First-principles data

## PtPd$_{3}$ intermetallic in #139, (100) surface plane, 3.9 Å thick film
DFT (PBEsol) results
work function: 5.3 eV

## scandium tantalum niobium germanide (Sc$_{2}$TaNbGe$_{2}$), film with its surfaces parallel to the (001) planes, approximately 15 Å thick
optB86b-vdW results
work function: 2.9 eV